{"compound": "RuPdAl2", "space_group": "No. 123", "method": "DFT (PBEsol)", "remark": "doubtful: the cell and its end members may not have kept one structure", "PdAl–RuAl mixing energy (Pm-3m endmembers as reference) [meV per atom]": -86.67}